First-principles data

Task: estimate the r²SCAN on HSE06 geometries result for copper replacing gallium (Cu_Ga) in wurtzite GaN (space group P63mc) (charge -1, spin 1/2, about Cs symmetry, nucleus: Ga with 4 N at 1.92 to 1.97 Å, 3.14 Å from the atom with the most spin) (remark: the isotropic part lacks core polarization; in a test radical the isotropic part was over 25% off the all-electron value).
Answer: Fermi contact term for ⁶⁹Ga -30.6 MHz and b(⁶⁹Ga) (axial hf term, A∥ = a + 2b) 0.86 MHz

Task: estimate the PBEsol on HSE06 geometries result for zinc replacing gallium (Zn_Ga) in β-Ga2O3 (space group C2/m) (charge 0, spin 1/2, on the Ga site with 4 O at a mean 1.84 Å, about Cs symmetry, nucleus: Ga with 4 O at 1.83 to 1.87 Å, 4.43 Å from the atom with the most spin, mean of 2 alike) (remark: the isotropic part lacks core polarization).
Answer: Fermi contact term for ⁶⁹Ga -5.73 MHz and b(⁶⁹Ga) (axial hf term, A∥ = a + 2b) 0.63 MHz

Q: What does HSE06 hybrid DFT give for an indium-site vacancy (V_In) in monoclinic indium gallium zinc oxide (InGaZnO4) (space group P2/m) (Ga and Zn ordered in rows, charge -1, spin 1, on the In site with 6 O at a mean 2.19 Å, about C2h symmetry, nucleus: Ga with 5 O at 1.87 to 2.17 Å, 4.8 Å from the atom with the most spin, mean of 4 alike) (remark: this charge is never the stable one; the isotropic part lacks core polarization)?
A: The Fermi contact term for ⁶⁹Ga is -1.50 MHz and the b(⁶⁹Ga) (axial hf term, A∥ = a + 2b) is 0.11 MHz.